Formula  System  Theory  Remark  Built-in voltage (top electron barrier minus bottom, at zero displacement field) [V]
polar Pca2_1 Hf0.5Zr0.5O2(001) slab between the (110) faces of two molybdenum electrodes shorted together  8 cation planes, ordered cation sublattice, film's in-plane lattice imposed on bcc Mo, abrupt monodomain model, P taken from the cubic fluorite reference, top-interface O excess of 1/2 per topmost cation  RPBE on r2SCAN+rVV10 geometries  not checked against measurements; such voltages were far off in lab checks, mostly with the wrong sign  -0.03